Σ57 (445)[1-10] symmetric tilt grain boundary in fcc Ir | PBEsol+SOC + Landauer transport (remark: the same calculation in r2SCAN missed its lab check) | ASR (area-specific resistance): 0.435 fΩ m² | mean electron reflection probability: 44.3 % | Landauer conductance per unit cross-sectional area: 1.019 ×10¹⁵ S/m²
reaction HMe-amd* → Me-amd* + H* on Sc/Si-terminated ScSi(010) (axes c < a < b), HMe-amd: N,N'-dimethylacetamidine, Me-amd: N,N'-dimethylacetamidinate | harmonic transition-state theory on optB88-vdW//rev-vdW-DF2 (remark: the same calculation in rev-vdW-DF2 missed its lab check on barriers; the program warned about an electronic state) | log₁₀ of the forward rate constant k<sub>f</sub> (s⁻¹) at 200 °C: 10.4 | log₁₀ of the forward rate constant k<sub>f</sub> (s⁻¹) at 300 °C: 11.0 | log₁₀ of the forward rate constant k<sub>f</sub> (s⁻¹) at 400 °C: 11.5 | common logarithm of the rate constant of the back reaction in s⁻¹ per site, at 300 °C and unit coverages: -2.3 | reactive sticking coefficient at 300 °C (log10): 0.0
[Si(OH)<sub>4</sub>](aq) + C<sub>9</sub>H<sub>7</sub>NO(aq) = [Si(C<sub>9</sub>H<sub>6</sub>NO)(OH)<sub>3</sub>](aq) + H<sub>2</sub>O, ligand, in any protonation state: 8-hydroxyquinolinate | PBE0-D3(BJ)/SMD//B3LYP-D4 with no outer waters (remark: not checked against measurements, and ωB97M-V/SMD's mean absolute error on binding constants is 8.1 log units) | log K at 25 °C: -3.3
OH-terminated amorphous SiO<sub>2</sub> (4.1 OH nm⁻²), reaction O-[C3H9Si]* + Ru(EtCp)(dmpd) → O-Ru(EtCp)* + [C3H9Si]dmpd (Ru(EtCp)(dmpd) = (2,4-dimethylpentadienyl)(ethylcyclopentadienyl)ruthenium) at a full inhibitor layer of (dimethylamino)trimethylsilane (bound by SiMe3(NMe2) + H* → SiC3H9* + C2H7N; 2.8 per nm²), less one molecule per cell,, 1.45 nm² surface unit cell, gas-phase pressure of 10 Pa | transition-state theory on optB88-vdW//r²SCAN+rVV10 (remark: not checked against measurements; a higher saddle may lie on the way; from a constrained structure, not a true saddle; one patch of a glass that a learned potential made; the slab has a lower form; with estimated vibrations) | log k (base 10, k in s⁻¹) for the surface reaction from the adsorbed state at 250 °C: -13.9
hexagonal MoC (P-6m2, #187) | r²SCAN+rVV10 on rescaled r²SCAN geometries | enthalpy of formation: -0.21 eV atom⁻¹; vs experiment: formation enthalpy -8.4 kJ/mol (simple hexagonal, 298 K)
perovskite-type CaTiO<sub>3</sub>, (001) film at +2% biaxial strain, space group Pmn21 | DFT-PBEsol (remark: not checked against measurements) | energy of the strained cell relative to the stress-free cell: 37.5 meV per formula unit | mean in-plane stress (positive for tension): 4.7 GPa
reactant complex of the gas-phase oxidative addition RhCp + SiH2Cl2 → Rh(SiH2Cl)CpCl, 2S+1 = 3 | ωB97X-D3(BJ) | molar entropy at 298 K and 1 bar referenced to the isolated reactants: -149.1 J/(mol K) | r_Rh–H (extra reactant–reactant bond): 1.62 Å | MBO(Rh–H) for the additional bond between reactants 1 and 2: 0.61 | sum of Hirshfeld atomic charges Σq over the fragment from reactant 1: 0.22 e | net spin population (α − β) on the first reactant moiety: 1.85
isolated GaN(10-10) slab of 6 cation planes built from the P6_3mc wurtzite phase, biaxially strained by -2%, no adsorbates | one-shot HSE06 on r²SCAN+rVV10 orbitals and geometries (remark: not checked against measurements; the k-mesh can miss a band edge) | IP (average of both sides): 6.42 eV | mean of the top- and bottom-surface EAs: 3.58 eV | calculated electronic band gap (counting any surface states): 2.84 eV
Si(110) surface with all other sites capped by H, band of the symmetric Si-H stretch of SiH3 bonded to Ge (one mode per cell) at the reacting site before the step SiH3* → SiH* + H2(g) (at two bonded surface atoms (Ge-SiH3 and Ge-H)), supercell cross-section 1.3 nm² | DFT-PBEsol (remark: not checked against measurements) | I<sub>IR</sub> per cell (E ⊥ surface): 25 km/mol
orthorhombic CoP (Pnma, #62) | r²SCAN+rVV10//rev-vdW-DF2 (remark: not checked against measurements) | ΔG<sub>f</sub> at T = 200 °C (harmonic, reference states: solid Co, black P): -0.524 eV atom⁻¹ | ΔG<sub>f</sub> at T = 300 °C (harmonic, reference states: solid Co, black P): -0.520 eV atom⁻¹ | ΔG<sub>f</sub> at T = 400 °C (harmonic, reference states: solid Co, black P): -0.517 eV atom⁻¹
BCl3 adsorbed on 4H-SiC(0001), with one OH on each top Si atom, coverage 1.02 per nm², intact | HSE06-D3//r²SCAN+rVV10 (remark: not checked against measurements; an idealized termination) | binding energy to the surface (negative if bound): -0.39 eV
Te-doped GaAs (F-43m, 6.9×10²⁰ cm⁻³, 3.12% of As sites substituted), periodically repeated neutral dopants, lattice constants fixed at the undoped r2SCAN values | DFT-r2SCAN (remark: the same calculation in HSE06 missed its lab check) | relative shift in the optical (conductivity) effective mass caused by the spin–orbit interaction (undoped host, rigid-band model, matched electron concentration): 0.0 %
the gas-phase dissociation BCl3(NCMe) → BCl2(NCMe) + Cl, NCMe: acetonitrile | CCSD(T)//ωB97X-D3(BJ) (remark: not checked against measurements) | bond dissociation energy D_0: 3.74 eV
bare W(110), reaction HfCp2Cl2 → C10H9Cl2Hf* + H* (by C-H scission; HfCp2Cl2 = dichlorobis(cyclopentadienyl)hafnium) at a full inhibitor layer of aniline (bound by aniline → C6H6N* + ½ H2; 2.0 per nm²), 1.48 nm² cell, gas at 10 Pa | transition-state theory on r²SCAN+rVV10 (remark: not checked against measurements; with estimated vibrations) | Arrhenius activation energy for reaction from the adsorbed state (250 °C): 0.49 eV | log10 of the attempt frequency for reaction from the adsorbed state in s⁻¹ at 250 °C: 13.1 | log k (base 10, k in s⁻¹) for the surface reaction from the adsorbed state at 250 °C: 8.4 | log10 of the reverse rate constant in s⁻¹ at 250 °C: 3.6 | log10 γ (γ = reaction probability per collision) at 250 °C: -0.3
monoclinic ZrO2 (P21/c), Hg on Zr's site, net spin 0 μB at charge 0 and 1 μB at charge -1, in a metastable form at charge 0 | HISS (remark: one charge is never the lowest (negative U)) | generalized coordinate change ΔQ, charge states 0/-1: 4.97 amu^½ Å | largest shift in atomic position between the relaxed 0 and -1 charge states: 0.37 Å
gas-phase dissociative electron attachment e⁻ + SiH2(OtBu) → SiH2⁻ + OtBu | B2GP-PLYP-D3(BJ)//ωB97X-D3(BJ) (remark: not checked against measurements) | thermochemical threshold at 0 K: 2.86 eV
amorphous HfO<sub>2</sub> network, one H2 molecule, bottleneck of one cell, d(center–nearest atom) = 1.46 Å in the unperturbed host, guest–host d<sub>min</sub> = 1.70 Å for H···O | r²SCAN+rVV10 (remark: not checked against measurements; a learned potential made the glass; bonds of the glass change; for the intact gas, which may also react with the glass; the gas reacts beyond the saddle; a lower path may be missing) | activation energy of permeability (peak of the lowest-barrier path across the glass, gas-phase reference): 2.53 eV | diffusion activation energy E<sub>D</sub> (maximum along the most favourable pathway through the glass, measured from the most stable site): 1.94 eV | zero-point energy correction to the permeation barrier: 0.21 eV
a-InGaZnO<sub>4</sub> at a low density of 4.75 g/cm³, O atom (bonded to 2 In, 1 Ga and 1 Zn; 2.92 Å from the defect) at interstitial H (charge +1; as a hydroxyl; nearest metals In at 2.5 Å, In at 2.5 Å, Zn at 2.6 Å, In at 2.7 Å and In at 2.7 Å) | LAK on r²SCAN geometries (remark: such values missed their lab check; a learned potential made the glass) | ¹⁷O quadrupole coupling constant (C_Q): -1.25 MHz
B (interstitial) at a grain boundary in NiAl (CsCl prototype, symmetric tilt, Σ5 (310)[001]), number of solute atoms per unit GB area = 1.29 nm⁻² | LAK + Landauer transport (remark: the same calculation in r2SCAN missed its lab check on pure metals' clean boundaries) | solute-induced increase in specific grain boundary resistance: 0.047 fΩ m² | ASR (area-specific resistance): 0.641 fΩ m² | mean electron reflection probability: 39.0 % | Landauer conductance per unit cross-sectional area: 0.6085 ×10¹⁵ S/m²
aqueous [RuO3(OH)(H2O)], trigonal bipyramidal, doublet | B3LYP-D4/C-PCM with 12 explicit outer waters (remark: spin-contaminated) | mean bond length ⟨Ru–O<sub>oxo</sub>⟩: 1.708 Å | Ru–O(H) bond length (avg.): 1.924 Å | Ru–water bond distance (avg.): 2.181 Å | avg. no. of H-bonds donated to outer H₂O: 3 | mean H-bond count with outer waters (solute as acceptor): 2
Sn-substituted ZrO<sub>2</sub> in the antipolar orthorhombic Pbca structure (3.12% of cation sites) with uncompensated vacancies on 3.12% of the O sublattice, 0 GPa, Zr<sub>31</sub>SnO<sub>62</sub> quasirandom supercell, single configuration | r²SCAN+rVV10 (remark: not checked against measurements) | calculated electronic band gap (counting any defect levels): 1.43 eV
H loss from cyclic CH<sub>2</sub>CH<sub>2</sub>CH<sub>2</sub>CHCH* to cyclic CH<sub>2</sub>CH<sub>2</sub>CHCHCH* and adsorbed H on Si-terminated Mo<sub>3</sub>Si(110) | r²SCAN+rVV10//rev-vdW-DF2 (remark: the same calculation in rev-vdW-DF2 missed its lab check) | transition-state energy relative to the adsorbed reactant: 0.82 eV | E<sub>TS</sub> relative to the gas-phase reactant: -0.09 eV
AlMe3 adsorbed on Si0.5Ge0.5(100)-(2×1), with one H on each dimer atom, adsorbed as the whole molecule, 0.82 per square nanometre | rev-vdW-DF2//r²SCAN+rVV10 (remark: not checked against measurements; one random arrangement of the alloy; counts from the monomer, though the vapour can be largely dimers; at best metastable, as a reacted form is lower in r2SCAN+rVV10) | binding energy to the surface (negative if bound): -0.51 eV
polar orthorhombic (Pca21) ZrO2 with La on 6.25% of the cation sites and compensating vacancies on 1.56% of the O sites, stress-free, one quasi-random Zr30La2O63 cell | DFT (LDA) (remark: not checked against measurements) | calculated electronic band gap (counting any defect levels): 3.38 eV
amorphous Al<sub>2</sub>SiO<sub>5</sub> network, one H2 molecule, closest guest–host pair H···O at 2.24 Å, in one cell's bottleneck, bounded by a ring of 3 Al, 3 Si and 6 O and centred 1.82 Å from the nearest atom of the glass without the guest | r²SCAN+rVV10 (remark: not checked against measurements; a learned potential made the glass; bonds of the glass change) | activation energy of permeability (peak of the lowest-barrier path across the glass, gas-phase reference): 1.09 eV | diffusion activation energy E<sub>D</sub> (maximum along the most favourable pathway through the glass, measured from the most stable site): 1.29 eV | zero-point energy correction to the permeation barrier: 0.16 eV
OH-terminated amorphous Al<sub>2</sub>O<sub>3</sub> (7.2 OH nm⁻²), Mo(CO)6 adsorbed on a full inhibitor layer of methanesulfonic acid (bound by MeSO3H + OH* → CH3SO3* + H2O; 3.6 per nm²), less one molecule per cell,, 1.11 nm² surface unit cell, gas-phase pressure of 10 Pa | transition-state theory on r²SCAN+rVV10 (remark: not checked against measurements; one patch of a glass that a learned potential made; the slab has a lower form; with estimated vibrations) | log10(equilibrium coverage) of the molecularly adsorbed species at 250 °C, as a fraction of sites and with reactions neglected: -6.1
gaseous TeOF3, name: trifluorooxotellurium | ωB97M-V//ωB97X-D3(BJ) (remark: not checked against measurements) | IP_vert: 12.55 eV | EA (vertical): 3.63 eV | anion VDE: 5.45 eV
oxidative attack of H<sub>2</sub>O<sub>2</sub> on the Si–Ge bond of the SiH(SiH<sub>3</sub>)<sub>2</sub>–GeH<sub>3</sub> cluster model of SiGe in water, with 3 extra water molecules treated explicitly, 1 mol L⁻¹ etchant, oxidation via a multistep mechanism | ωB97M-V/SMD//B3LYP-D4 (remark: this method missed its lab check) | relative electronic energy of the pre-reactive complex (separated reactants set to zero): -23.4 kJ mol⁻¹ | electronic energy of the first transition state (Si–O bond formation with 2 hydrogen transfers) with respect to the isolated reactants: 56.5 kJ mol⁻¹ | relative electronic energy of the adduct intermediate (separated reactants set to zero): 54.5 kJ mol⁻¹ | electronic energy of the second transition state relative to the separated reactants (Ge-O forms, Si-Ge breaks, O-O breaks and 2 H transfers): 85.0 kJ/mol | ΔE<sub>el</sub>(separated reactants → product complex): -439.0 kJ mol⁻¹
hydrogen-terminated germanium (110) with one Ge-H bond per top-layer atom, etch step (*Ge)(*GeH)2GeH + HF(g) + H2O(g) → (*Ge)(*GeH)2GeF + H2(g) + H2O(g) (HF replacing H, with H2O as the proton's relay), supercell cross-section 1.36 nm² | transition-state theory on HSE06-D3(BJ)//r²SCAN+rVV10 with a CCSD(T) cluster correction (remark: r2SCAN+rVV10 missed its lab check on barriers) | log10 of the rate constant in s⁻¹ for reaction from the adsorbed state at 25 °C: -21.2 | log10 of the rate constant in s⁻¹ for reaction from the adsorbed state at 250 °C: -7.5 | log10 of the rate constant in s⁻¹ for reaction from the adsorbed state at 600 °C: -0.2
pair of neutral Be and Hg atoms in vacuum, lowest-energy state found, classical scattering from the repulsive branch, as a function of c.m. collision energy | scalar-relativistic MP2 (remark: not checked against measurements) | elastic momentum-transfer cross section Q<sub>m</sub> at 100 eV: 2.64 Å² | elastic momentum-transfer cross section Q<sub>m</sub> at 300 eV: 1.48 Å² | elastic momentum-transfer cross section Q<sub>m</sub> at 1000 eV: 0.673 Å² | elastic momentum-transfer cross section Q<sub>m</sub> at 3000 eV: 0.295 Å²
an isolated pair of neutral K and Ir atoms, lowest electronic state found, the interaction energy over the bare nuclei's repulsion | scalar-relativistic r²SCAN (remark: not checked against measurements; lacks spin-orbit coupling, which matters here) | screening function Φ(R = 1.6 Å): 0.000530 | screening function Φ(R = 1.8 Å): 0.000170 | screening function Φ(R = 2 Å): -1.1e-05 | screening function Φ(R = 2.2 Å): -0.000121
freestanding (-111)-oriented monoclinic Hf<sub>0.5</sub>Zr<sub>0.5</sub>O<sub>2</sub> (P21/c) thin film with a thickness of 2 cation layers, ordered in alternate Hf and Zr planes, lattice relaxed in the film plane, areas from the initial cut, zero adsorbate coverage | one-shot HSE06 on r²SCAN+rVV10 orbitals and geometries (remark: not checked against measurements; the k-mesh can miss a band edge) | ionization energy (IE) on the side with the higher vacuum energy: 8.03 eV | ionization potential (IP) at the face with the lower vacuum level: 7.91 eV | electron affinity referenced to the higher of the slab's two vacuum levels: 2.20 eV | EA (lower-vacuum-level face): 2.07 eV | calculated electronic band gap (counting any surface states): 5.84 eV